First-principles data

reaction Ta(Cp)* → Ta* + (Cp)* on Si-terminated TaSi2(10-12) | rev-vdW-DF2 (remark: the saddle has no imaginary mode on a rigid slab; DFT didn't follow the whole path) | length of the breaking Ta-C bond in the transition state: 2.45 Å | net atomic Bader charges summed over the adsorbate in the transition state: 0.41 e | ZPVE correction to the forward barrier height: -0.06 eV
wurtzite Al0.75Sc0.25N alloyed with Ti at 8.33% of the metal sites and C at 8.33% of the non-metal sites, zero external stress, random alloy modelled by one Al32Sc12Ti4C4N44 SQS, no domain walls | r²SCAN+rVV10 (remark: not checked against measurements) | e33: 2.59 C m⁻² | e31: -0.71 C m⁻² | e15: -0.20 C m⁻² | thin-film piezoelectric stress constant e31,f (clamped): -2.27 C m⁻²
interstitial O in a stack with an a-Al2O3 dielectric and Pt(111) top and bottom electrodes, at interface 1, 1.2 Å away from the last atomic plane of the electrode, 9.9×10¹³ cm⁻² | GGA-PBEsol (remark: one site in one model; not checked against measurements) | E^f at EF of the metal electrode, vs. O2 molecules: -0.97 eV
Si(100)-(2×1) with two Cl per dimer, one on each dimer atom, reaction Cl* + SiH4 → H* + SiH3Cl, surface cell area 1.18 nm² | optB88-vdW//r²SCAN+rVV10 (remark: not checked against measurements) | reaction energy between isolated reactants and isolated products: 0.04 eV
AlI* on Al/Rh-terminated RhAl(110) | RPBE//rev-vdW-DF2 (remark: the same calculation in rev-vdW-DF2 missed its lab check on binding energies) | harmonic Gibbs free energy of adsorption at 10 Pa and 200 °C: -1.44 eV | harmonic Gibbs free energy of adsorption at 10 Pa and 300 °C: -1.20 eV | harmonic Gibbs free energy of adsorption at 10 Pa and 400 °C: -0.95 eV
gaseous HSCH2CH2SH, name: 1,2-ethanedithiol | r²SCAN-D4//ωB97X-D3(BJ) | adiabatic IE: 8.26 eV
Ga DB backed by three N atoms near the interface of SiO2 with the polar faces of Al0.25Ga0.75N, 0.6 Å into the Al0.25Ga0.75N from interface 1, the metal face, (0001), of Al0.25Ga0.75N against SiO2, total charge 0, reaction: Ga• + H2 → Ga-H + H | r²SCAN + harmonic transition-state theory (remark: one path at one site in one model; the H2 is bound to the site; the released atom ends up bonded, not free; only H's modes are counted; no tunnelling; not checked against measurements) | deuterium kinetic isotope effect (kH/kD) on the forward rate constant at 125 °C: 4.6 | deuterium kinetic isotope effect (kH/kD) on the forward rate constant at 400 °C: 2.6 | kinetic isotope effect on the reverse rate constant, kH/kD, at 125 °C: 6.1 | kinetic isotope effect on the reverse rate constant, kH/kD, at 400 °C: 2.9
second intermediate in the aqueous cleavage of the Si-O bond of SiF3-OSO2OH (a cluster model of SiO2 in sulfuric acid) by water, 3 further explicit waters, in pure water, associative path; at this point: adduct | ωB97M-V/SMD//B3LYP-D4 | Wiberg bond index of the Si–O bond to the leaving group: 0.45 | partial charge on the central Si from IAO population analysis: 2.04 e | intrinsic atomic orbital (IAO) charge of the departing oxygen: -0.94 e
gas-phase oxidative addition Pt(acac)2 + SiH4 → PtH(SiH3)(acac)2, acac: acetylacetonate | PBE0-D3(BJ)//ωB97X-D3(BJ) (remark: the same calculation in ωB97M-V missed its lab check on activation energies) | enthalpy barrier at 298 K with respect to the free reactants on the singlet potential energy surface: 105.0 kJ mol⁻¹
H2 adsorbed on Mo(110) already carrying 12.5 CO adsorbates per square nanometre, supercell area of 1.12 nm² | optB88-vdW//rev-vdW-DF2 (remark: the same calculation in rev-vdW-DF2 missed its lab check on clean surfaces; it may split as it lands; it binds differently on the clean surface) | weakening of adsorption relative to the clean surface (positive if weaker): 0.29 eV
α-cristobalite SiO2(101) with 4.9 single silanols per nm², N atom (in C4H12N, which has no bond to the surface; bonded to 2 H and 2 C; donating 2 H bonds to O) of reacted HNEt2 (turned into C4H12N (with H from the slab, with no bond to the surface)), coverage 0.61 per nm² | HSE06 ΔSCF on r²SCAN+rVV10 geometries (remark: its lab check passed, but had no case like this; other products may be lower) | N 1s BE (vs. E_vac of the adsorbate-free surface, one-point calibration to experiment): 406.83 eV
AlTa2C [P63/mmc], Al-site Ru (RuAl) | r2SCAN meta-GGA (remark: not checked against measurements) | dissolution energy of Ru with elemental bulk Ru and Al as reference states: 0.97 eV